Simulation summary

MgCdSe₂(11-20) in P3m1, 4.3 Å film | PBE+D3 (remark: doubtful: it includes the strain energy of another functional's geometry) | γ_surf: 0.44 J m-2
PtNiAl₂(100) in P2₁, 14.2 Å film | MACE-MPA-0 (machine-learned potential) | γ_surf: 1.44 J m-2